crystal  case  theory  remark  result
the reaction SiCH3* + H* → CH4* + Si* on Co/Si-terminated CoSi(100)  -  rev-vdW-DF2  not checked against measurements  reaction energy (each species adsorbed separately) 0.03 eV
Mg(EtCp)2 adsorbed on bare Cu(111)  coverage 0.67 per nm², reacted: split into MgC7H9 (on Cu) and C7H9 (on Cu), 5 Mg-C bonds opened  r2SCAN+rVV10  this method missed its lab check; other products may be lower  reactive adsorption energy from the gas (negative if exothermic) -2.20 eV
homogeneous gas-phase silylation step SiH3N(CH3)2 + SiHCl3 → SiH3SiCl3 + HN(CH3)2  -  r2SCAN-D4//ωB97X-D3(BJ)  not checked against measurements  reaction enthalpy at 298 K 41.3 kJ/mol
β-Ga2O3 (C2/m) with Ta on 8.33% of the Ga sites (3.2×10²¹ cm⁻³)  periodic array of neutral dopants, site beside 6 O, at the undoped r2SCAN lattice, no spin-orbit coupling  HSE06 on r2SCAN geometries  not checked against measurements; dopant states pin the Fermi level, so the carrier count is an estimate  mean energy of the minority-spin Ta d level in the conduction band (above the valence band edge) 7.08 eV; bottom of the minority-spin Ta d level in the conduction band (above the valence band edge) 6.56 eV; top of the minority-spin Ta d level in the conduction band (above the valence band edge) 7.46 eV; filling of the minority-spin Ta d level in the conduction band 0.0 %; share on Ta of the minority-spin Ta d level in the conduction band 64 %
reaction Ir(MeCp)(cod)* + O* → Ir(cod)* + cyclo[C(CH3)(O)CHCHCHCH]* on Ir(211)  cod: 1,5-cyclooctadiene  rev-vdW-DF2  this method puts whole depositions too far uphill  reaction energy (each species adsorbed separately) -0.70 eV
the reaction RuCl2(CO)3* + SiH3* → RuCl(CO)3* + SiH3Cl* on Ru/Si-terminated CsCl-type RuSi(110)  -  harmonic transition-state theory on rev-vdW-DF2  this method missed its lab check on barriers; a lower path, on which other bonds change too, may exist; a much lower path may exist  log10 of the forward rate constant in s⁻¹ (200 °C, per site at unit coverages) -3.9; log10 of the forward rate constant in s⁻¹ (300 °C, per site at unit coverages) -1.0; log10 of the forward rate constant in s⁻¹ (400 °C, per site at unit coverages) 1.0; log10 of the backward rate constant in s⁻¹ (300 °C, per site at unit coverages) -5.3
the gas-phase ion-pair formation e⁻ + SnO(OH) → Sn(OH)⁺ + O⁻ + e⁻  -  r2SCAN-D4//ωB97X-D3(BJ)  not checked against measurements  thermochemical threshold energy at 0 K 9.02 eV
SiCl2SiCl3(ads) on NbSi2(10-12) with Si termination  -  r2SCAN+rVV10//rev-vdW-DF2  the same calculation in rev-vdW-DF2 missed its lab check  formation energy (against HCl(g), SiH4(g) and H2(g)) -5.23 eV